PBEsol gives N$_{O}$ in PbFCl-type europium oxychloride (substituted fraction x = 1/8) a lattice constant a of 3.914 Å, a lattice constant c of 6.731 Å, a mean distance from the doped site to its 4 nearest neighbours of 2.299 Å and a change in volume per atom of 0.193 %.
r2SCAN+rVV10 predicts that As$_{Hg}$ in cinnabar (mercury sulfide) (x_As = 16.7%) has a lattice constant a of 4.234 Å, a lattice constant c of 9.332 Å, a mean distance from the doped site to its 2 nearest neighbours of 2.244 Å and a change in volume per atom of -0.719 %.
r²SCAN predicts that Ge$_{Bi}$ in sodium bismuth titanate (NaBiTi$_2$O$_6$) (No. 99) (substituted fraction x = 1/4) has a lattice constant a of 5.343 Å, a lattice constant c of 4.457 Å, a mean distance from the doped site to its 4 nearest neighbours of 1.902 Å and a change in volume per atom of 0.681 %.
r²SCAN predicts that YNb$_2$Fe$_2$ (No. 139) has a lattice constant a of 4.255 Å and a lattice constant c of 9.746 Å.
r²SCAN gives Sc$_2$NbSi$_2$ (No. 127) a lattice constant a of 6.895 Å, a lattice constant c of 3.776 Å, a density of 4.421 g/cm³, a mean distance to the nearest neighbour of 2.610 Å and a shortest distance between two atoms of 2.466 Å.
r²SCAN predicts that RuCu$_3$Zn$_4$ (No. 123) has a lattice constant a of 3.928 Å and a lattice constant c of 6.581 Å.
r²SCAN gives Zr substituting for Sc in Sc2CuAl (P4/mmm) (2.78% Zr) a lattice constant a of 3.241 Å, a lattice constant c of 6.937 Å, a mean distance from the doped site to its 13 nearest neighbours of 3.020 Å and a change in volume per atom of -0.151 %.
r²SCAN gives Li$_{Cd}$ (site 4 of 6) in Cd$_2$STe (No. 6) (substituted fraction x = 1/12) a lattice constant a of 7.571 Å, a lattice constant b of 4.288 Å, a lattice constant c of 10.89 Å, a mean distance from the doped site to its 4 nearest neighbours of 2.649 Å and a change in volume per atom of -2.217 %.